{"compound": "β-trisilicon tetranitride", "space_group": "P6_3/m", "system": "Ge_Si–Ti_Si complex, charge 0", "method": "DFT (r2SCAN)", "N Bader charge (one atom, 4.4 Å from the defect center) [e]": -2.33}
{"compound": "hydroxylated (001) face of anatase-phase TiO2 bearing 4.7 terminal OH groups per square nanometer", "system": "N atom (bonded to 2 C, and to Ti of the surface) of intact adsorbed pyridine, coverage 0.78 per nm²", "method": "r²SCAN on r²SCAN+rVV10 geometries", "remark": "the real surface's full reconstruction is left out", "ground-state q_Bader(N) [e]": -1.35, "q_Bader(N) with the core hole (hole charge included) [e]": -1.20, "extra electrons in the adsorbate's Bader volumes with the core hole relative to the ground state (overestimate of charge transfer)": 0.17}
{"compound": "OH-terminated α-cristobalite SiO2(101) bearing 4.9 single Si–OH groups per square nanometer", "system": "N atom (in C4H13N2O3Si; bonded to 2 C and Si; one of 2 alike) of the adsorbed product of the step O-SiH(NMe2)2* + O3 → O-SiH(NMe2)(NMeCH2-OOOH)* (earlier: SiH(NMe2)3 binds at O-H and loses NMe2 as HNMe2), coverage 0.61 per nm²", "method": "r²SCAN on r²SCAN+rVV10 geometries", "remark": "the product may have lower forms", "ground-state q_Bader(N) [e]": -1.57, "q_Bader(N) with the core hole (hole charge included) [e]": -1.34, "extra electrons in the adsorbate's Bader volumes with the core hole relative to the ground state (overestimate of charge transfer)": 0.09}
{"compound": "adsorbate-free CoSi2(111) cut to expose an intact Si-Co-Si sandwich layer", "system": "N atom (bonded to N and C, and to Si of the surface) of intact adsorbed benzotriazole, coverage 0.91 per nm²", "method": "r²SCAN on r²SCAN+rVV10 geometries", "ground-state q_Bader(N) [e]": -0.97, "q_Bader(N) with the core hole (hole charge included) [e]": -1.00, "extra electrons in the adsorbate's Bader volumes with the core hole relative to the ground state (overestimate of charge transfer)": 0.87}
{"compound": "wurtzite aluminium nitride", "space_group": "P6_3mc", "system": "Ca_Al–Zr_Al complex, charge 0", "method": "DFT (r2SCAN)", "N Bader charge (one atom, 1.4 Å from the defect center) [e]": -2.06, "N Bader charge (one atom, 2.1 Å from the defect center) [e]": -2.21, "average Bader charge of 2 N atoms 2.7 Å from the defect center [e]": -2.31, "average Bader charge of 2 N atoms 3.2 Å from the defect center [e]": -2.19, "N Bader charge (one atom, 3.7 Å from the defect center) [e]": -2.32, "Al Bader charge (one atom, 3.8 Å from the defect center) [e]": 2.39}
{"compound": "(-111) face of monoclinic-phase HfO2 hydroxylated to 2.3 terminal and 2.3 bridging OH nm⁻² with 2.3 coadsorbed H2O nm⁻²", "system": "N atom (in C8H24N4Ta; bonded to 2 C and Ta; one of 3 alike) of the adsorbed product of the step O-H* + Ta(NMe2)5 → O-Ta(NMe2)4* + HNMe2, coverage 0.76 per nm²", "method": "r²SCAN on r²SCAN+rVV10 geometries", "remark": "the product may have lower forms", "ground-state q_Bader(N) [e]": -1.23, "q_Bader(N) with the core hole (hole charge included) [e]": -1.18, "extra electrons in the adsorbate's Bader volumes with the core hole relative to the ground state (overestimate of charge transfer)": 0.22, "spread of the N 1s initial-state shifts across like atoms (highest minus lowest) [eV]": 0.31}
{"compound": "adsorbate-free β-Ga2O3(010)", "system": "N atom (bonded to 2 C and Si, and to Ga of the surface; one of 2 alike) of intact adsorbed SiMe2(NMe2)2, coverage 0.73 per nm²", "method": "r²SCAN on r²SCAN+rVV10 geometries", "remark": "the surface is metastable, as it has a lower form; at best metastable, as a reacted form is lower", "ground-state q_Bader(N) [e]": -1.47, "q_Bader(N) with the core hole (hole charge included) [e]": -1.30, "extra electrons in the adsorbate's Bader volumes with the core hole relative to the ground state (overestimate of charge transfer)": 0.21, "spread of the N 1s initial-state shifts across like atoms (highest minus lowest) [eV]": 0.06}
{"compound": "Si(100)-(2×1):H,NH2 with one of each on every dimer and all NH2 along the same edge of the row", "system": "surface N atom (bonded to 2 H and Si, and to Si of the adsorbate; donating an H bond to N; 0.1 Å below the adsorbate-free surface's top heavy atom) beside intact adsorbed SiH2I2, coverage 0.85 per nm²", "method": "r²SCAN on r²SCAN+rVV10 geometries", "remark": "at best metastable, as a reacted form is lower", "ground-state q_Bader(N) [e]": -1.72, "q_Bader(N) with the core hole (hole charge included) [e]": -1.49}
{"compound": "boron nitride", "space_group": "F-43m", "system": "Si_B–V_B complex, charge -2", "method": "DFT (r2SCAN)", "N Bader charge (one atom, 1.1 Å from the defect center) [e]": -2.24, "N Bader charge averaged over 2 atoms of the type with the lower signed value among 2 types 2.1 Å from the defect center [e]": -2.26, "q_Bader(N) at 2.1 Å from the defect centre (mean of 2 atoms, higher-valued of 2 distinct sets there) [e]": -2.20, "B Bader charge (one atom, 2.2 Å from the defect center) [e]": 2.21, "average Bader charge of 2 N atoms 2.8 Å from the defect center [e]": -2.23, "average Bader charge of 2 B atoms 2.8 Å from the defect center [e]": 2.20}
{"compound": "clean Ru(0001)", "system": "N atom (bonded to 2 C and Ta) of intact adsorbed Ta(NtBu)(NEt2)3, coverage 0.63 per nm²", "method": "r²SCAN on r²SCAN+rVV10 geometries", "ground-state q_Bader(N) [e]": -1.24, "q_Bader(N) with the core hole (hole charge included) [e]": -1.18, "extra electrons in the adsorbate's Bader volumes with the core hole relative to the ground state (overestimate of charge transfer)": 0.72}
{"compound": "ordered Hf0.5Zr0.5O2", "space_group": "Pc", "system": "N_O–Ta_Hf complex, polar orthorhombic phase, Hf and Zr in alternate (001) planes, charge -2, on the O site with 2 Hf at 2.13 to 2.25 Å and 2 Zr at 2.13 to 2.26 Å, atom: N with 1 Ta at 1.98 Å, 2 Zr at 2.15 to 2.21 Å and 1 Hf at 2.21 Å, part of the defect", "method": "DFT (r2SCAN)", "N Bader charge q (ground state) [e]": -1.66}
{"compound": "wurtzite gallium mononitride", "space_group": "P6_3mc", "system": "As_N–Ca_Ga complex, charge +3", "method": "DFT (r2SCAN)", "N Bader charge (one atom, 1.6 Å from the defect center) [e]": -1.49, "N Bader charge (one atom, 1.8 Å from the defect center) [e]": -1.46, "N Bader charge (one atom, 2.3 Å from the defect center) [e]": -1.62, "Ga Bader charge (one atom, 3.0 Å from the defect center) [e]": 1.58, "Ga Bader charge (one atom, 3.1 Å from the defect center) [e]": 1.56, "Ga Bader charge (one atom, 3.3 Å from the defect center) [e]": 1.63}
{"compound": "4H-SiC", "space_group": "P63mc", "system": "interstitial N next to interstitial N, 4H polytype, charge -2, on the C site with 4 Si at 1.88 to 1.90 Å, atom: N with 1 C at 1.44 Å and 3 Si at 1.81 to 1.85 Å, part of the defect", "method": "DFT (r2SCAN)", "N Bader charge q (ground state) [e]": -1.93}
{"compound": "p(2×2)-O/Ir(111) (0.25 ML, fcc hollow)", "system": "N atom (bonded to 2 C and Si) of intact adsorbed SiH3(NEt2), coverage 0.98 per nm²", "method": "r²SCAN on r²SCAN+rVV10 geometries", "remark": "at best metastable, as a reacted form is lower", "ground-state q_Bader(N) [e]": -1.54, "q_Bader(N) with the core hole (hole charge included) [e]": -1.36, "extra electrons in the adsorbate's Bader volumes with the core hole relative to the ground state (overestimate of charge transfer)": 0.48}